AuSnF6 [P-1], 119Sn Mössbauer parameters by r2SCAN+rVV10 → δIS (Sn, rel. to CaSnO3 or SnO2) -0.19 mm/s, quadrupole splitting ΔEQ of Sn 1.19 mm/s, tin electric field gradient (Vzz) -14.3 ×10²¹ V/m², asymmetry parameter η of the Sn EFG tensor 0.05
AuZn2Sn [Cm], 119Sn Mössbauer parameters by r2SCAN meta-GGA → δIS (Sn, rel. to CaSnO3 or SnO2) 2.36 mm/s, quadrupole splitting ΔEQ of Sn -0.97 mm/s, tin electric field gradient (Vzz) 10.4 ×10²¹ V/m², asymmetry parameter η of the Sn EFG tensor 0.88